tetragonal WRuCu2 (space group #139); MACE-MPA-0 (machine-learned potential); formation energy from the elements 0.25 eV/atom
trigonal CaAu2Se2 (space group #164); DFT-PBEsol; formation energy from the elements -0.64 eV/atom
CdSe (space group R3m); PET-OMat-S (machine-learned potential); formation energy from the elements -0.62 eV/atom [experiment: CdSe (P63mc): formation enthalpy -32.6 kcal/mol (300 K)]
trigonal GaAlAsN (space group #156); PET-OMAD-S (machine-learned potential); formation energy from the elements -0.30 eV/atom